DFT results

* isolated system of one neutral osmium atom and one neutral thallium atom, lowest-energy state found, classical scattering from the repulsive branch, as a function of c.m. collision energy: scalar-relativistic r²SCAN (remark: not checked against measurements) transport cross section at 100 eV 5.94 Å², transport cross section at 300 eV 3.92 Å², transport cross section at 1000 eV 2.31 Å², transport cross section at 3000 eV 1.35 Å²